DFT results

Compound; Symmetry; System; Functional; Remark; Result
(010)-oriented Mg₆InGa₅ surface; C2/m, monoclinic; 19.3 Å thick layer; r2SCAN+D3(BJ); -; density of states within about 0.2 eV of the Fermi level 0.378 states/eV per atom
Hf₃MoC₂Si₂; P3m1, trigonal; neutral C vacancy (V_{C}) (next to 3 Hf and 3 Mo), 32-atom simulation cell; r2SCAN+D3(BJ)+SOC; -; density of states within about 0.4 eV of the Fermi level 0.337 states/eV per atom
KH2CoPO5; Pmn21; As substituting for P, 1 in 4; r2SCAN; doubtful; substitution energy 4.03 eV
(010)-oriented HgZn₂SSe₂ surface; Imm2, orthorhombic; 8.1 Å thick layer; PET-OMat-S (machine-learned potential); -; surface energy 0.24 J/m2
ordered MoS₁.₅Te₀.₅; C2/m, monoclinic; neutral Mo on the Te site (Mo_{Te}), 24-atom cell, μi = μi(pure element); rVV10; -; formation energy 3.91 eV
V5Ge; Cmmm; -; r2SCAN; -; formation energy -0.22 eV/atom
Ti2In5; P4/mbm; (100) surface, 5.0 Å film; HSE06; -; work function 3.94 eV
Ca2Pt7GaSi3; I-4m2; neutral Pt vacancy (site 2 of 4), 26-atom cell; r2SCAN+D3(BJ)-ATM+SOC; -; density of states within about 0.4 eV of the Fermi level 0.284 states/eV per atom
(0001)-oriented Ca₃WN₃ surface; P6₃/m, hexagonal; 7.5 Å thick layer; HSE06; -; calculated band gap 0.00 eV
4H-SnS₂; -; Mo substitutional on Sn (Mo_{Sn}), substitution level 1/8; LDA; doubtful; "net spin moment of the cell 0.465 μB; largest spin moment on one atom 0.300 μB"
Y₄As₃Te; P6₃/mmc, hexagonal; neutral As vacancy (V_{As}) (site 1 of 2), 48-atom simulation cell; LDA; -; density of states within about 0.4 eV of the Fermi level 0.321 states/eV per atom
(100)-oriented ordered Mg₀.₅Cd₀.₅S surface; P4̄m2, tetragonal; 18.3 Å thick layer; HSE06; -; surface energy 0.50 J/m2